MnMg2IBr5 (Cm), spins alternating (110) planes by MS0 (remark: doubtful: it includes the strain energy of another functional's geometry) -> ΔE vs. FM start -2.41 meV per Mn atom
MnS6F2 (C2/m), no spin by LDA -> ΔE vs. FM start 1036 meV per Mn atom